Simulation summary

At the r2SCAN+D3(BJ) level, Pd2Mg5Sr [Immm, orthorhombic] shows a density of electronic states g(E) within roughly 0.4 eV on either side of the Fermi level of 0.451 states/eV per atom.
At the r2SCAN+rVV10 level, PdMnFe6B4 [Amm2, orthorhombic] shows a density of electronic states g(E) within roughly 0.4 eV on either side of the Fermi level of 0.487 states/eV per atom, an electron spin polarization in an energy window around EF of -36.74 % and a maximum atom-resolved spin moment of 2.747 μB.
At the GGA-PBEsol level, Pt8Pd2ZnHg [I4/mmm] (on the lattice of Pt8Ni2ZnHg) shows a density of electronic states g(E) within roughly 0.4 eV on either side of the Fermi level of 1.075 states/eV per atom.
At the GGA-PBEsol level, NbMo2Ru9 [P-3m1] shows a density of electronic states g(E) within roughly 0.4 eV on either side of the Fermi level of 0.985 states/eV per atom, a VRH shear modulus G of 167.0 GPa, a Young's modulus (Voigt–Reuss–Hill average) of 425.8 GPa, a frequency of the highest optical mode at Γ in the computed cell of 232.0 cm^-1, an E_mix (ref. NbRu3 and MoRu3, both Pm-3m) of -2.917 meV atom⁻¹ and a Poisson's ratio (Hill) of 0.275.
At the SOGGA level, Sc3Pt2Al [Immm] shows a density of electronic states g(E) within roughly 0.4 eV on either side of the Fermi level of 0.614 states/eV per atom.
According to HSE, Sn2AuNi [P-3m1, trigonal] has a density of electronic states g(E) within roughly 0.4 eV on either side of the Fermi level of 0.349 states/eV per atom, a frequency of the highest optical mode at Γ in the computed cell of 218.5 cm^-1 and an E_mix (ref. AuSn and NiSn, both P63/mmc) of -30.68 meV atom⁻¹.
At the r2SCAN+SOC level, PtSrGe3 [Fmm2, orthorhombic] shows a density of electronic states g(E) within roughly 0.4 eV on either side of the Fermi level of 0.300 states/eV per atom.
At the HSE level, Sc3Sb2Te [Immm, orthorhombic] shows a density of electronic states g(E) within roughly 0.4 eV on either side of the Fermi level of 0.342 states/eV per atom.
At the OFR2 level, PtNi2B3 [C2/m, monoclinic] shows a density of electronic states g(E) within roughly 0.4 eV on either side of the Fermi level of 0.266 states/eV per atom.
According to LDA, alpha-SnO [P4/nmm] has a density of electronic states g(E) within roughly 0.4 eV on either side of the Fermi level of 0.072 states/eV per atom.
According to optPBE-vdW, NiPt2Fe3 [P4/mmm, tetragonal] has a density of electronic states g(E) within roughly 0.4 eV on either side of the Fermi level of 0.865 states/eV per atom, an electron spin polarization in an energy window around EF of -48.41 % and a maximum atom-resolved spin moment of 2.850 μB.
At the LDA (VWN) level, FeMn2Pt2Ni4 [Immm] (remark: not the ground state) shows a density of electronic states g(E) within roughly 0.4 eV on either side of the Fermi level of 1.444 states/eV per atom, an electron spin polarization in an energy window around EF of 20.06 % and a maximum atom-resolved spin moment of 2.609 μB.
According to LDA, Zr2Pd [Fmmm] has a density of electronic states g(E) within roughly 0.4 eV on either side of the Fermi level of 0.742 states/eV per atom.
According to LDA, La3SbBiAs [C2/c, monoclinic] (pressure: 0.5 GPa) has a density of electronic states g(E) within roughly 0.4 eV on either side of the Fermi level of 0.208 states/eV per atom.
According to vdW-DF2, Al3Zn2Mg [P2/m, monoclinic] has a density of electronic states g(E) within roughly 0.4 eV on either side of the Fermi level of 0.372 states/eV per atom.
According to GGA-PBEsol, dimanganese nitride (Mn2N) [Pnnm, orthorhombic] has a density of electronic states g(E) within roughly 0.4 eV on either side of the Fermi level of 0.898 states/eV per atom, an electron spin polarization in an energy window around EF of 10.21 % and a maximum atom-resolved spin moment of 1.674 μB. In experiments on Mn2N (orthorhombic, Pbcn), the ordered moment is 1.6 μB (for Mn, 120 K).
At the WC level, InMg3Ni2Rh2 [Fmmm, orthorhombic] shows a density of electronic states g(E) within roughly 0.4 eV on either side of the Fermi level of 0.319 states/eV per atom.
At the r²SCAN level, AlMo2TiC2 [P6_3/mmc, hexagonal] shows a density of electronic states g(E) within roughly 0.4 eV on either side of the Fermi level of 0.427 states/eV per atom.
At the r2SCAN+SOC level, WGe5C6 [C222] (at 3 GPa) shows a density of electronic states g(E) within roughly 0.4 eV on either side of the Fermi level of 0.305 states/eV per atom.
According to HSE06+D3(BJ), platinum ditelluride (PtTe2) [P-3m1, trigonal] has a density of electronic states g(E) within roughly 0.4 eV on either side of the Fermi level of 0.317 states/eV per atom.
At the WC level, Pt3Pd3Ag3CdIn2 [Cmm2] shows a density of electronic states g(E) within roughly 0.4 eV on either side of the Fermi level of 0.284 states/eV per atom.
According to r²SCAN, Sn3MgO4 [Cmcm, orthorhombic] (cell parameters taken from MgZn3O4) has a density of electronic states g(E) within roughly 0.4 eV on either side of the Fermi level of 0.197 states/eV per atom.
At the r²SCAN level, AlNb2TiC2 [P3m1, trigonal] shows a density of electronic states g(E) within roughly 0.4 eV on either side of the Fermi level of 0.333 states/eV per atom.
At the rVV10 level, HgSn3Pb2Te6 [Cm, monoclinic] shows a density of electronic states g(E) within roughly 0.4 eV on either side of the Fermi level of 0.325 states/eV per atom.